Crystal, System, Theory, Remark, Initial-state ΔBE(O 1s) vs. the O mean in the defect-free film [eV], Initial-state O 1s core-level binding energy shift relative to the same atom in the defect-free structure [eV]
amorphous InGaZnO4, "O atom (bonded to 2 Ga and 2 Zn; to 1 Ga and 2 Zn without the defect; 2.93 Å from the defect) at an O vacancy (charge +2; the missing O was bonded to 2 Ga and 1 Zn; nearest metals Zn at 1.8 Å, Ga at 2.2 Å, Ga at 2.3 Å, Zn at 2.9 Å and Zn at 3.4 Å)", r2SCAN meta-GGA, "not checked against measurements; a learned potential made the glass; without the cell's charged background, about 0.2 eV higher per unit of positive charge; with the core hole its sign may differ", 0.32, -0.05
amorphous In-Ga-Zn-O (In:Ga:Zn = 4:1:1), "O atom (bonded to 1 In, 2 Ga and 1 Zn; 2.83 Å from the defect) at an O vacancy (charge 0; the missing O was bonded to 1 In, 1 Ga and 2 Zn; nearest metals Ga at 1.6 Å, In at 1.7 Å, Zn at 2.4 Å, Zn at 2.5 Å and Zn at 3.5 Å)", r2SCAN meta-GGA, not checked against measurements; a learned potential made the glass; with the core hole its sign may differ, 0.41, 0.03
amorphous In-Ga-Zn-O (In:Ga:Zn = 1:3:2), "O atom (bonded to 1 In and 3 Zn; 3.43 Å from the defect) at an O vacancy (charge 0; the missing O was bonded to 2 In and 1 Ga; nearest metals In at 1.6 Å, Ga at 1.9 Å, In at 2.0 Å, Ga at 3.2 Å and Ga at 3.2 Å)", r2SCAN meta-GGA, not checked against measurements; a learned potential made the glass; with the core hole its sign may differ, -0.17, 0.05
amorphous In-Ga-Zn-O (In:Ga:Zn = 2:1:1), "O atom (bonded to 3 In and 1 Ga; 2.43 Å from the defect) at an O vacancy (charge +2; the missing O was bonded to 2 In, 1 Ga and 1 Zn; nearest metals Zn at 2.2 Å, Ga at 2.4 Å, In at 2.4 Å, In at 2.6 Å and Zn at 3.5 Å)", r2SCAN meta-GGA, "not checked against measurements; a learned potential made the glass; without the cell's charged background, about 0.2 eV higher per unit of positive charge; with the core hole its sign may differ", 0.78, 0.40
amorphous In-Ga-Zn-O (In:Ga:Zn = 1:1:2), "O atom (bonded to 2 In and 2 Zn; 3.26 Å from the defect) at interstitial H (charge -1; as H on metal; nearest metals Zn at 1.7 Å, In at 2.0 Å, Zn at 2.5 Å, Ga at 3.1 Å and Zn at 3.1 Å)", r2SCAN meta-GGA, "not checked against measurements; a learned potential made the glass; usually not the lowest form at this charge; without the cell's charged background, about 0.2 eV higher per unit of positive charge; with the core hole its sign may differ", 0.23, 0.05
amorphous In-Ga oxide (In:Ga = 3:1), "O atom (bonded to 3 In; 3.58 Å from the defect) at an O vacancy holding one H (charge -1; as H on metal; the missing O was bonded to 3 In and 1 Ga; nearest metals Ga at 1.6 Å, In at 2.3 Å, In at 2.6 Å, In at 3.0 Å and In at 3.6 Å)", r2SCAN meta-GGA, "not checked against measurements; a learned potential made the glass; it may ionize in a larger cell; metals trap two of the electrons, and in HSE06 such forms are almost never as stable as charge +1; without the cell's charged background, about 0.2 eV higher per unit of positive charge; with the core hole its sign may differ", 0.19, 0.12
amorphous ternary oxide containing gallium and zinc in a mole ratio of 1 to 1, "O atom (bonded to 2 Ga and 1 Zn; 1.93 Å from the defect) at interstitial H (charge -1; as a hydroxyl; nearest metals Zn at 2.5 Å, Ga at 2.6 Å, Zn at 2.6 Å, Zn at 2.6 Å and Zn at 2.6 Å)", r2SCAN meta-GGA, "not checked against measurements; a learned potential made the glass; it may ionize in a larger cell; metals trap two of the electrons, and in HSE06 such forms are almost never as stable as charge +1; includes a lasting rearrangement of the glass; without the cell's charged background, about 0.2 eV higher per unit of positive charge; with the core hole its sign may differ", 0.30, 0.23
amorphous In-Ga-Zn-O (In:Ga:Zn = 3:1:2), "O atom (neighbours Zn at 1.89 Å (which has 4 O), In at 2.06 Å (5 O), In at 2.14 Å (5 O), In at 2.52 Å (6 O); 3.4 Å from the defect) at an O vacancy (charge 0; the missing O was bonded to 2 In, 1 Ga and 1 Zn; nearest metals In at 1.5 Å, In at 1.7 Å, Ga at 2.3 Å, Zn at 2.9 Å and Ga at 3.4 Å)", r2SCAN meta-GGA, not checked against measurements; a learned potential made the glass; includes a lasting rearrangement of the glass; with the core hole its sign may differ, -0.11, 0.56
amorphous ternary oxide containing indium and zinc in a mole ratio of 1 to 3, "O atom (bonded to 2 In and 2 Zn; 3.15 Å from the defect) at interstitial H (charge -1; as H on metal; nearest metals Zn at 1.7 Å, Zn at 1.7 Å, In at 2.6 Å, Zn at 2.8 Å and Zn at 3.0 Å)", r2SCAN meta-GGA, "not checked against measurements; a learned potential made the glass; usually not the lowest form at this charge; includes a lasting rearrangement of the glass; without the cell's charged background, about 0.2 eV higher per unit of positive charge; with the core hole its sign may differ", -0.24, 0.05
amorphous ternary oxide containing indium and gallium in a mole ratio of 1 to 1, "O atom (bonded to 3 Ga; 3.85 Å from the defect) at interstitial H (charge -1; as H on metal; nearest metals Ga at 1.7 Å, Ga at 2.2 Å, In at 2.3 Å, In at 2.9 Å and Ga at 3.1 Å)", r2SCAN meta-GGA, "not checked against measurements; a learned potential made the glass; usually not the lowest form at this charge; includes a lasting rearrangement of the glass; without the cell's charged background, about 0.2 eV higher per unit of positive charge; with the core hole its sign may differ", -0.31, -0.07
amorphous ternary oxide containing gallium and zinc in a mole ratio of 1 to 2, "O atom (bonded to 4 Zn; 3.19 Å from the defect) at interstitial H (charge +1; as a hydroxyl; nearest metals Zn at 2.5 Å, Zn at 2.7 Å, Zn at 2.8 Å, Ga at 2.8 Å and Ga at 3.1 Å)", r2SCAN meta-GGA, "not checked against measurements; a learned potential made the glass; includes a lasting rearrangement of the glass; without the cell's charged background, about 0.2 eV higher per unit of positive charge; with the core hole its sign may differ", 0.17, 0.19
amorphous ternary oxide containing indium and zinc in a mole ratio of 1 to 1, "O atom (of a hydroxyl; neighbours Zn at 1.96 Å (which has 4 O), Zn at 2.03 Å (5 O), Zn at 2.07 Å (5 O); H at 1.017 Å; 1.02 Å from the defect) at interstitial H (charge +1; as a hydroxyl; nearest metals Zn at 2.2 Å, Zn at 2.4 Å, Zn at 2.5 Å, In at 2.6 Å and In at 2.7 Å)", r2SCAN meta-GGA, "not checked against measurements; a learned potential made the glass; includes a lasting rearrangement of the glass; without the cell's charged background, about 0.2 eV higher per unit of positive charge; with the core hole its sign may differ", 0.58, 0.52
amorphous In-Ga-Zn-O (In:Ga:Zn = 1:2:1), "O atom (bonded to 2 In and 1 Ga; 2.92 Å from the defect) at an O vacancy (charge +2; the missing O was bonded to 2 In and 1 Ga; nearest metals In at 2.4 Å, Ga at 2.6 Å, Ga at 2.8 Å, In at 3.0 Å and Ga at 3.2 Å)", r2SCAN meta-GGA, "not checked against measurements; a learned potential made the glass; without the cell's charged background, about 0.2 eV higher per unit of positive charge; with the core hole its sign may differ", -0.10, 0.18
amorphous In-Ga-Zn-O (In:Ga:Zn = 2:1:2), "O atom (bonded to 2 In and 1 Ga; 3.44 Å from the defect) at interstitial H (charge -1; as a hydroxyl; nearest metals Zn at 2.4 Å, Zn at 2.4 Å, Zn at 2.6 Å, In at 2.9 Å and In at 3.0 Å)", r2SCAN meta-GGA, "not checked against measurements; a learned potential made the glass; it may ionize in a larger cell; metals trap two of the electrons, and in HSE06 such forms are almost never as stable as charge +1; includes a lasting rearrangement of the glass; without the cell's charged background, about 0.2 eV higher per unit of positive charge; with the core hole its sign may differ", -0.14, 0.31
amorphous In2O3, "O atom (bonded to 3 In; to 4 In without the defect; 3.66 Å from the defect) at interstitial H (charge +1; as a hydroxyl; nearest metals In at 2.5 Å, In at 2.6 Å, In at 2.7 Å, In at 2.7 Å and In at 2.7 Å)", r2SCAN meta-GGA, "not checked against measurements; a learned potential made the glass; without the cell's charged background, about 0.2 eV higher per unit of positive charge; with the core hole its sign may differ", -0.52, -0.38
amorphous In-Ga-Zn-O (In:Ga:Zn = 3:2:1), "O atom (bonded to 2 In, 1 Ga and 1 Zn; 4.00 Å from the defect) at interstitial H (charge -1; as H on metal; nearest metals Ga at 1.8 Å, In at 2.0 Å, Zn at 2.4 Å, In at 2.5 Å and Ga at 2.8 Å)", r2SCAN meta-GGA, "not checked against measurements; a learned potential made the glass; usually not the lowest form at this charge; includes a lasting rearrangement of the glass; without the cell's charged background, about 0.2 eV higher per unit of positive charge; with the core hole its sign may differ", -0.02, -0.30
amorphous In-Ga-Zn-O (In:Ga:Zn = 5:1:6), "O atom (bonded to 1 In, 1 Ga and 1 Zn; 2.96 Å from the defect) at an O vacancy holding one H (charge +1; as H on metal; the missing O was bonded to 1 In, 1 Ga and 1 Zn; nearest metals Ga at 1.8 Å, In at 2.0 Å, Zn at 2.8 Å, In at 3.4 Å and Zn at 3.7 Å)", r2SCAN meta-GGA, "not checked against measurements; a learned potential made the glass; without the cell's charged background, about 0.2 eV higher per unit of positive charge; with the core hole its sign may differ", 0.34, 0.21
amorphous In-Ga-Zn-O (In:Ga:Zn = 1:1:4), "O atom (bonded to 1 In, 1 Ga and 1 Zn; 3.70 Å from the defect) at an O vacancy holding two H (charge 0; as two H on metals; the missing O was bonded to 1 Ga and 2 Zn; nearest metals Zn at 1.8 Å, Zn at 1.9 Å, Ga at 2.4 Å, Zn at 3.3 Å and Ga at 3.3 Å)", r2SCAN meta-GGA, not checked against measurements; a learned potential made the glass; with the core hole its sign may differ, -0.17, 0.04
amorphous In-Ga-Zn oxide (In:Ga:Zn = 3:1:1), "O atom (bonded to 2 In and 1 Ga; 3.83 Å from the defect) at interstitial H (charge -1; as a hydroxyl; nearest metals Ga at 2.5 Å, In at 2.7 Å, In at 3.0 Å, In at 3.0 Å and In at 3.3 Å)", r2SCAN meta-GGA, "not checked against measurements; a learned potential made the glass; it may ionize in a larger cell; metals trap two of the electrons, and in HSE06 such forms are almost never as stable as charge +1; includes a lasting rearrangement of the glass; without the cell's charged background, about 0.2 eV higher per unit of positive charge; with the core hole its sign may differ", -0.17, -0.32
Ga2O3 with an amorphous structure, "O atom (bonded to 3 Ga; 2.81 Å from the defect) (the lower in shift of 2 such) at interstitial H (charge -1; as H on metal; nearest metals Ga at 1.6 Å, Ga at 2.2 Å, Ga at 2.5 Å, Ga at 2.6 Å and Ga at 3.2 Å)", r2SCAN meta-GGA, "not checked against measurements; a learned potential made the glass; usually not the lowest form at this charge; includes a lasting rearrangement of the glass; without the cell's charged background, about 0.2 eV higher per unit of positive charge; with the core hole its sign may differ", -0.06, -0.08
amorphous In-Ga-Zn oxide (In:Ga:Zn = 4:2:3), "O atom (bonded to 3 In; 2.82 Å from the defect) at an O vacancy holding two H (charge 0; as two H on metals; the missing O was bonded to 3 In; nearest metals In at 1.9 Å, In at 2.2 Å, In at 2.3 Å, Zn at 2.9 Å and Zn at 3.2 Å)", r2SCAN meta-GGA, not checked against measurements; a learned potential made the glass; with the core hole its sign may differ, -0.23, -0.05